Computed values

With r2SCAN meta-GGA, we obtain for PbBiVO5 (P-1) a net magnetic moment of 0.00 μB/atom.
Calculations on LiLuO2 (R-3m, rhombohedral) with PBE0 yield a net magnetic moment of 0.00 μB/atom.
Calculations on BaMnCl5 (P4/mmm, tetragonal) with r2SCAN+U yield a net magnetic moment of 0.57 μB/atom.
Calculations on LiCoGe2 (Cmcm, orthorhombic) with r2SCAN meta-GGA yield a net magnetic moment of 0.00 μB/atom.
Calculations on LaAu2Sb (P6_3/mmc, hexagonal) with r2SCAN meta-GGA yield a net magnetic moment of 0.00 μB/atom.
With r2SCAN+U+rVV10, we obtain for YAgMnBr6 (Pnn2, orthorhombic) a net magnetic moment of 0.00 μB/atom.
Calculations on ScRh4Zn3 (Im-3m) with r2SCAN meta-GGA yield a net magnetic moment of 0.00 μB/atom.
Calculations on YCo4B4 (P4_2/n, tetragonal) with r2SCAN meta-GGA yield a net magnetic moment of 0.00 μB/atom.
With r2SCAN meta-GGA, we obtain for RbPO2F2 (Pnma, orthorhombic) a net magnetic moment of 0.00 μB/atom.
Calculations on CeIr2B2 (Fddd) with r2SCAN meta-GGA yield a net magnetic moment of 0.22 μB/atom.
With r2SCAN meta-GGA, we obtain for LuPdZn2 (Fm-3m, cubic) a net magnetic moment of 0.00 μB/atom.
Calculations on Mn3Ni3SbAs2 (P3m1, trigonal) with r2SCAN meta-GGA yield a net magnetic moment of 1.34 μB/atom.